- TiAl3 [I4/mmm], Si migration by the vacancy mechanism, on Al's site, paired with a vacancy of Al: optB86b-vdW on r2SCAN geometries (remark: not checked against measurements; an upper bound; activation energies built on it missed their lab check) migration energy in the (001) plane 0.86 eV, upper limit on the migration energy for diffusion in all three dimensions 1.09 eV, maximum saddle-point energy of the dopant-moving jumps, with the lowest dopant–vacancy pair as zero 0.84 eV
- diffusion of the Al vacancy along the Σ5 (310)[001] symmetric tilt grain boundary in L12 Al3Sc: PBEsol (remark: not checked against measurements) activation energy for migration along [001] 0.78 eV, activation energy for migration along [1$\bar{3}$0] 1.46 eV, minimum migration barrier over directions, relative to the bulk value -0.21 eV, migration barrier in the easiest direction minus the bulk's, plus the segregation energy -1.29 eV
- Ir [Fm$\bar{3}$m], vacancy-mediated Al diffusion, Ir-site substitutional–vacancy pair, vacancy also on the Ir site: optB86b-vdW on r2SCAN geometries (remark: not checked against measurements) migration energy for three-dimensional diffusion 2.31 eV, maximum saddle-point energy of the dopant-moving jumps, with the lowest dopant–vacancy pair as zero 0.66 eV, solute–vacancy binding energy (positive = attractive) -0.04 eV
- Nb vacancy on Si-terminated C40 NbSi2(10-11), ideal, unreconstructed surface: RPBE (remark: the same calculation in r2SCAN missed its lab check on pure metals' adatoms; its lowest form is Si vacancy plus Nb vacancy plus Si adatom; a lower path may exist; may depend on the cell's size; may not be converged with the cell's size; uses lower magnetic states in which it wasn't relaxed; another, rearranged cut of this plane is lower; this ideal face wouldn't be stable in equilibrium) E$_m$ (∥ [010]) 3.64 eV, total activation energy of diffusion (E$_{form}$ + E$_{mig}$) in the [010] direction, stoichiometric crystal at 300 °C 3.87 eV, E$_m$ along [010] (from the lowest metastable state on the path) 2.73 eV, transition state energy E$_{TS}$ along [010] with the unreconstructed defect as the energy zero 2.91 eV
- Al$_3$Y [P6$_3$/mmc], Al interstitial: PBEsol (remark: the same calculation in r2SCAN missed its lab check on diffusion in compounds) migration barrier perpendicular to the c axis 0.01 eV, Q⊥c (formation plus migration), stoichiometric crystal at 300 °C 3.30 eV, activation energy for migration along [001] 0.26 eV, E$_a$ of diffusion along [001], formation energy included, stoichiometric material at 300 °C 3.54 eV, E$_m$ (∥ c) from the lowest metastable minimum on the path 0.26 eV
- diffusion of the Al self-interstitial in bulk CsCl-type RuAl: RPBE (remark: not checked against measurements; the defect's lowest form includes an antisite, and might come apart; a path might leave an antisite behind) migration barrier E$_m$ 0.38 eV
- Al vacancy on Al-terminated Cmmm Al2Ti(001), energetically favored termination of the ideal surface, Miller indices for a < b: RPBE (remark: the same calculation in r2SCAN missed its lab check on pure metals' adatoms; this ideal face wouldn't be stable in equilibrium) E$_m$ (∥ [100]) 0.36 eV, total activation energy of diffusion (E$_{form}$ + E$_{mig}$) in the [100] direction, stoichiometric crystal at 300 °C 0.86 eV, activation energy for migration across [100] 0.71 eV, sum of formation and migration energies for diffusion across [100], stoichiometric composition at 300 °C 1.21 eV
- Mo$_3$Al [Pm$\bar{3}$n], Mo vacancy: RPBE (remark: the same calculation in r2SCAN missed its lab check on diffusion in compounds) diffusion barrier 1.42 eV, diffusion activation energy Q, E$_f$ + E$_m$, stoichiometric composition at 300 °C 4.38 eV
- TiSi [Pnma], Si vacancy: PBEsol (remark: the same calculation in r2SCAN missed its lab check on diffusion in compounds) E$_m$ (∥ a) 2.81 eV, Q$_a$ (E$_f$ + E$_m$), stoichiometric crystal at 300 °C 5.20 eV, migration barrier along b 0.68 eV, activation energy for diffusion along b (formation + migration), stoichiometric crystal at 300 °C 3.06 eV, activation energy for migration along [001] 2.81 eV, E$_a$ of diffusion along [001], formation energy included, stoichiometric material at 300 °C 5.20 eV
- α-quartz SiO$_2$ [P3$_2$21], Zn$_{\mathrm{i}}$ diffusion, path: the lowest for long-range travel along one line, charge 0: r2SCAN (remark: not checked against measurements) diffusion barrier 0.15 eV
- Al adatom on Al-terminated fluorite AuAl2(111), unreconstructed, termination with the lowest surface energy: r2SCAN (remark: this method missed its lab check on pure metals' adatoms; this ideal face wouldn't be stable in equilibrium) E$_m$ 0.85 eV
- Hf adatom on the Al-terminated D0_22-Al$_3$Hf(101) surface, unreconstructed, termination with the lowest surface energy: r2SCAN (remark: this method missed its lab check on pure metals' adatoms; its lowest form is Hf on Al's site plus Al adatom; a lower path may exist; may include the magnetism of the slab's underside; uses lower magnetic states in which it wasn't relaxed) activation energy for migration across [010] 1.38 eV, sum of formation and migration energies for diffusion across [010], stoichiometric composition at 300 °C 2.84 eV, E‡ for migration at right angles to [010], relative to the unreconstructed defect configuration 0.89 eV
- the Si adatom on Rh-terminated Pnma Rh2Si(100), ideal cut, lowest-energy termination: PBEsol (remark: the same calculation in r2SCAN missed its lab check on pure metals' adatoms) E$_m$ (∥ [010]) 1.17 eV, total activation energy of diffusion (E$_{form}$ + E$_{mig}$) in the [010] direction, stoichiometric crystal at 300 °C 2.46 eV, activation energy for migration across [010] 1.43 eV, sum of formation and migration energies for diffusion across [010], stoichiometric composition at 300 °C 2.72 eV
- Ta2N [P-31m], Mn migration by the vacancy mechanism, on Ta's site, paired with a vacancy of Ta: optB86b-vdW on r2SCAN geometries (remark: not checked against measurements; activation energies built on it missed their lab check) migration energy in the (001) plane 3.00 eV, upper limit on the migration energy for diffusion in all three dimensions 3.47 eV, maximum saddle-point energy of the dopant-moving jumps, with the lowest dopant–vacancy pair as zero 2.02 eV
- diffusion of the Co self-interstitial along the coincidence interface of Si-terminated CoSi2(111) with Ru(0001), near-coincidence match 7:13, rotated through 5.2°, Ru layer strained in plane by 2% and 2%: PBEsol (remark: the same calculation in r2SCAN missed its lab check; an idealized interface) activation energy for migration along [$\bar{1}$01] 2.71 eV, activation energy for migration along [1$\bar{2}$1] 2.71 eV, minimum migration barrier over directions, relative to the bulk value 0.13 eV, migration barrier in the easiest direction minus the bulk's, plus the segregation energy -0.27 eV
- MgO, B$_{\mathrm{i}}$ diffusion, path: the lowest for long-range travel, charge +3: HSE06 (remark: not checked against measurements) diffusion barrier 2.63 eV, activation volume for migration (positive when the barrier increases with pressure) 5.9 Å³, dE_m/dε for in-plane biaxial strain, (001) plane (ε > 0 in tension, min. over orientations) -293 meV/%, maximum ∂E$_m$/∂ε$_{biax}$ over orientations, (001) plane, tensile strain positive 21 meV/%, smallest signed change in migration barrier per unit tensile strain over all orientations, uniaxial stress along [110] -223 meV/%, largest (most positive) strain coefficient of the migration energy among orientations, under uniaxial tension along [110] 14 meV/%
- A-La$_2$O$_3$, Si$_{\mathrm{i}}$ diffusion, path: the lowest for long-range travel within one plane, charge 0: HSE06 (remark: not checked against measurements) diffusion barrier 1.12 eV
- monoclinic HfO2 [P21/c], Ti migration by the interstitial mechanism, path: the lowest for long-range travel along one line, charge +2: r2SCAN (remark: a change of spin could lower the barrier; not checked against measurements) diffusion barrier 2.85 eV, activation volume for migration (positive when the barrier increases with pressure) 11.6 Å³, ∂E$_m$/∂ε$_{biax}$ in the (001) plane, tensile strain positive -70 meV/%, strain coefficient of the migration energy under uniaxial tension along [100] -104 meV/%
- diffusion of the interstitial H in bulk diamond-cubic Si, charge state of the defect: +1: DD-PBE0 (remark: not checked against measurements; no finite-size charge correction) migration barrier E$_m$ 0.46 eV
- the Si vacancy on Si-terminated fluorite NiSi2(111), ideal cut, lowest-energy termination: RPBE (remark: the same calculation in r2SCAN missed its lab check on pure metals' adatoms; this ideal face wouldn't be stable in equilibrium) E$_m$ 1.03 eV
- Mo adatom on Mo/Si-terminated A15 Mo3Si(211), unreconstructed, termination with the lowest surface energy: PBEsol (remark: the same calculation in r2SCAN missed its lab check on pure metals' adatoms; this ideal face wouldn't be stable in equilibrium) E$_m$ (∥ [01$\bar{1}$]) 1.90 eV, total activation energy of diffusion (E$_{form}$ + E$_{mig}$) in the [01$\bar{1}$] direction, stoichiometric crystal at 300 °C 2.71 eV, activation energy for migration across [01$\bar{1}$] 1.55 eV, sum of formation and migration energies for diffusion across [01$\bar{1}$], stoichiometric composition at 300 °C 2.36 eV, E$_{TS}$ − E(lowest metastable state) on the migration path across [01$\bar{1}$] 0.80 eV
- diffusion of the Ru self-interstitial along the coincidence interface of RuAl(110) with Ta-terminated WC-type TaN(0001), near-coincidence 6:10 cell, rotated through 24.7°, TaN layer under 1.6% and -0.5% in-plane strain: RPBE (remark: the same calculation in r2SCAN missed its lab check; an idealized interface) activation energy for migration along [001] 1.12 eV, activation energy for migration along [1$\bar{1}$0] 1.12 eV, minimum migration barrier over directions, relative to the bulk value 1.06 eV, migration barrier in the easiest direction minus the bulk's, plus the segregation energy -0.49 eV
- Ni adatom on the Ni/Si-terminated L1_2 Ni$_3$Si(110) surface, unreconstructed, termination with the lowest surface energy: RPBE (remark: the same calculation in r2SCAN missed its lab check on pure metals' adatoms; uses lower magnetic states in which it wasn't relaxed) E$_m$ (∥ [001]) 1.05 eV, total activation energy of diffusion (E$_{form}$ + E$_{mig}$) in the [001] direction, stoichiometric crystal at 300 °C 1.35 eV, activation energy for migration across [001] 1.05 eV, sum of formation and migration energies for diffusion across [001], stoichiometric composition at 300 °C 1.35 eV
- TiN, diffusion of Ti-site Pd via Ti vacancies, path: the lowest for long-range travel: r2SCAN (remark: not checked against measurements) diffusion barrier 2.93 eV
- rutile SnO$_2$ [P4$_2$/mnm], F$_{\mathrm{i}}$ diffusion, path: the lowest for long-range travel along one line, charge -1: PBEsol (remark: not checked against measurements) diffusion barrier 0.11 eV, activation volume for migration (positive when the barrier increases with pressure) 0.7 Å³, ∂E$_m$/∂ε$_{biax}$ in the (001) plane, tensile strain positive -8 meV/%, smallest signed change in migration barrier per unit tensile strain over all orientations, uniaxial stress along [100] -38 meV/%, largest (most positive) strain coefficient of the migration energy among orientations, under uniaxial tension along [100] 35 meV/%
- β-Ga$_2$O$_3$, diffusion of Ga-site Hf via Ga vacancies, path: the lowest for long-range travel along one line, charge -2: PBEsol (remark: depends on the cell's size; not checked against measurements) diffusion barrier 2.50 eV, activation volume for migration (positive when the barrier increases with pressure) 1.0 Å³, ∂E$_m$/∂ε$_{biax}$ in the (001) plane, tensile strain positive 127 meV/%, strain coefficient of the migration energy under uniaxial tension along [100] 103 meV/%
- NbC [Fm$\bar{3}$m], vacancy-mediated Ru diffusion, C-site substitutional–vacancy pair, vacancy also on the C site: RPBE on r2SCAN geometries (remark: not checked against measurements; the ideal crystal is unstable in this method; activation energies built on it missed their lab check) migration energy for three-dimensional diffusion 2.21 eV, maximum saddle-point energy of the dopant-moving jumps, with the lowest dopant–vacancy pair as zero 1.02 eV
- diffusion of the Cu self-interstitial along the coincidence interface of Al-terminated θ-CuAl2(001) with O-terminated α-quartz SiO2(0001), near-coincidence 3:5 cell, rotated through 15°, SiO$_2$ layer under 3.5% and -0.4% in-plane strain: r2SCAN (remark: this method missed its lab check; an idealized interface) activation energy for migration along [010] 1.12 eV, activation energy for migration along [$\bar{1}$00] 1.12 eV, minimum migration barrier over directions, relative to the bulk value 0.37 eV, migration barrier in the easiest direction minus the bulk's, plus the segregation energy -0.79 eV
- grain-boundary diffusion of the Al self-interstitial atom in CsCl-type RhAl along the Σ3 (111) symmetric [1$\bar{1}$0] tilt boundary: PBEsol (remark: not checked against measurements) activation energy for migration along [1$\bar{1}$0] 1.11 eV, activation energy for migration along [11$\bar{2}$] 1.11 eV, minimum migration barrier over directions, relative to the bulk value 0.92 eV, migration barrier in the easiest direction minus the bulk's, plus the segregation energy -5.78 eV
- diffusion of the W vacancy along the coincidence interface of tetragonal WSi2(110) with N-terminated TiN(111), near-coincidence 4:9 cell, rotated through 0.2°, TiN layer under 1.2% and 0.4% in-plane strain: r2SCAN (remark: this method missed its lab check; an idealized interface) activation energy for migration along [$\bar{1}$11] 4.46 eV, in-plane diffusion barrier ⊥ [$\bar{1}$11] 7.13 eV, minimum migration barrier over directions, relative to the bulk value -1.94 eV, migration barrier in the easiest direction minus the bulk's, plus the segregation energy -4.81 eV
- Zr adatom on Al-terminated D023 Al3Zr(110), unreconstructed, termination with the lowest surface energy: r2SCAN (remark: this method missed its lab check on pure metals' adatoms; its lowest form is Zr on Al's site plus Al adatom; uses lower magnetic states in which it wasn't relaxed) E$_m$ (∥ [$\bar{1}$10]) 1.14 eV, total activation energy of diffusion (E$_{form}$ + E$_{mig}$) in the [$\bar{1}$10] direction, stoichiometric crystal at 300 °C 2.66 eV, E$_m$ along [$\bar{1}$10] (from the lowest metastable state on the path) 1.00 eV
- Nb, diffusion of Nb-site Zn via Nb vacancies, path: the lowest for long-range travel: PBEsol (remark: an unconfirmed saddle) diffusion barrier 0.64 eV